orthorhombic Nb5TaN6 [Pmm2, orthorhombic] (uniaxial strain ε = -1% along [100]) was studied in PBE, where its volume equals 10.8 Å³/atom.